Calculated properties

DFT-r2SCAN gives TcNBr (space group P-6m2, #187) a density of states within about 0.2 eV of the Fermi energy of 0.793 states/eV per atom.

DFT-r2SCAN gives Cd2BaCSe (space group P3m1, #156) (remark: doubtful: it includes the strain energy of another functional's geometry) a ΔE_f of -0.18 eV atom⁻¹.

DFT (LDA) predicts that AlGa3As4 (space group Cm, #8) (-1.5% biaxial strain parallel to (010)) has a d_max from Ga to its first coordination shell of 2.430 Å and a perpendicular strain ε_⊥ along the (010) normal of 1.022 %.

When unstrained GaSe (ε, P-6m2) is measured, the highest zone-centre phonon is 308 cm⁻¹ (298 K, A1' mode, Raman). r2SCAN+D3(BJ)-ATM gives δ-GaSe (space group P63mc, #186) (+2.4% (0001) biaxial strain, out-of-plane dimension fixed) (remark: without LO-TO splitting) an ω_max(Γ) of 300 cm⁻¹.

DFT-PBEsol predicts that Ga3PSb2 (space group C222, #21) (remark: doubtful: it includes the strain energy of another functional's geometry) has a total energy with respect to the I-4m2-ordered phase of -6.932 meV/atom.

MACE-MPA-0 (machine-learned potential) gives Ta2ZrN3 (space group C2/m, #12) a G_H of 65.08 GPa, an isotropic Young's modulus in the Voigt–Reuss–Hill (VRH) scheme of 182.2 GPa, a Voigt-Reuss-Hill Poisson ratio ν_VRH of 0.400, a polycrystalline longitudinal elastic wave velocity v_l of 5.708 km s⁻¹, a transverse wave speed c_T in a polycrystalline solid of 2.330 km s⁻¹ and an elastic Debye temperature θ_D of 348.6 K.

SevenNet-l3i5 (machine-learned potential) gives Al2GaScN4 (space group P-42m, #111) an elastic constant C44 of 100.6 GPa.

PET-OMAD-S (machine-learned potential) gives LiNaSiH6 (space group F-43m, #216) a bulk elastic modulus of 31 GPa.